{"formula": "spinel germanium(IV) nitride", "case": "under uniaxial strain of -1% in the [001] direction", "xc": "PET-OMAD-S (machine-learned potential)", "average volume per atom [Å3/atom]": 10}